Calculated properties

r²SCAN+rVV10 run on Ba5P5Br3 (C2/m, No. 12) finished: average Bader charge of Ba = 1.41 e, average Bader charge of P = -0.92 e, average Bader charge of Br = -0.82 e
r2SCAN meta-GGA run on Sr2MgPt3Zn4 (P-4m2, No. 115) finished: average Bader charge of Sr = 1.40 e, average Bader charge of Mg = 1.48 e, average Bader charge of Pt = -1.45 e, average Bader charge of Zn = 0.02 e
r2SCAN meta-GGA run on La2TiNbN5 (Cmc21) finished: average Bader charge of La = 1.91 e, average Bader charge of Ti = 1.98 e, average Bader charge of Nb = 2.33 e, average Bader charge of N = -1.63 e
r²SCAN+rVV10 run on spinel Lu2MnSe4 finished: average Bader charge of Lu = 1.92 e, average Bader charge of Mn = 1.19 e, average Bader charge of Se = -1.26 e
r2SCAN meta-GGA run on Rh2FeGa (Fm-3m, No. 225) finished: average Bader charge of Rh = -0.66 e, average Bader charge of Fe = 0.75 e, average Bader charge of Ga = 0.56 e
r2SCAN meta-GGA run on Sc11Pt4In9 (Cmmm) finished: average Bader charge of Sc = 1.48 e, average Bader charge of Pt = -1.97 e, average Bader charge of In = -0.93 e
r2SCAN meta-GGA run on VMnIrZn (F-43m, No. 216) finished: average Bader charge of V = 1.05 e, average Bader charge of Mn = 0.41 e, average Bader charge of Ir = -1.62 e, average Bader charge of Zn = 0.17 e
r2SCAN meta-GGA run on LaPd4Cu (P-6m2, No. 187) finished: average Bader charge of La = 1.69 e, average Bader charge of Pd = -0.42 e, average Bader charge of Cu = 0.00 e